Computed values

Within r²SCAN, NaIrB (space group P63/mmc) is found to have a density of 7.68 g/cm3, an E_coh of 4.98 eV per atom and a N(EF) of 0.19 per eV per atom.
Within r2SCAN+U, RbMnCl4 (space group P4/mmm) is found to have a density of 2.63 g/cm3, an energy above the lowest-energy combination of other phases of 112 meV atom⁻¹ and a N(EF) of 0.11 per eV per atom.
Within r2SCAN+U, VOF (space group Pca2_1) is found to have a density of 4.35 g/cm3 and an energy above the lowest-energy combination of other phases of 27 meV atom⁻¹. As measured, VOF (rutile, P42/mnm) has a density of 4.46 g/cm³ (directly observed density).
CaFeSi (space group P4/nmm) was studied in r²SCAN, where its density equals 3.57 g/cm3, its energy above the lowest-energy combination of other phases equals 50 meV atom⁻¹, its E_coh equals 4.17 eV per atom and its N(EF) equals 0.09 per eV per atom.
Within r²SCAN, Sr2AsF (space group I-42d) is found to have a density of 4.23 g/cm3, an energy above the lowest-energy combination of other phases of 244 meV atom⁻¹ and an E_coh of 4.02 eV per atom.
chalcopyrite CuGaTe2 (space group I-42d) was studied in r2SCAN+rVV10, where its density equals 5.99 g/cm3, its energy above the lowest-energy combination of other phases equals -33 meV atom⁻¹ and its E_coh equals 3.36 eV per atom. Experimentally, it has a density of 5.99 g/cm³ (chalcopyrite) and a cohesive energy of 3.239 eV per atom (heat of atomization).
CsNpO4 (space group P4/nmm) was studied in r²SCAN, where its density equals 6.72 g/cm3 and its E_coh equals 5.21 eV per atom.
Within r2SCAN+U, FeCrRh2O6 (space group R3) is found to have a density of 6.60 g/cm3 and an energy above the lowest-energy combination of other phases of 44 meV atom⁻¹.
Within r2SCAN+rVV10, K4TiMn2As4 (space group I-42m) is found to have a density of 3.45 g/cm3, an energy above the lowest-energy combination of other phases of 37 meV atom⁻¹ and an E_coh of 3.23 eV per atom.
LuIrSn (space group P-62m) was studied in r²SCAN, where its density equals 13.31 g/cm3, its energy above the lowest-energy combination of other phases equals -88 meV atom⁻¹, its E_coh equals 5.79 eV per atom and its N(EF) equals 0.56 per eV per atom.
RbF·H2O (space group Pnma) was studied in r2SCAN+rVV10, where its density equals 3.04 g/cm3, its energy above the lowest-energy combination of other phases equals -16 meV atom⁻¹ and its E_coh equals 3.68 eV per atom.
Within PBE, Cs2BaEuCl6 (space group R3) is found to have a density of 3.27 g/cm3, an energy above the lowest-energy combination of other phases of 17 meV atom⁻¹ and an E_coh of 3.70 eV per atom.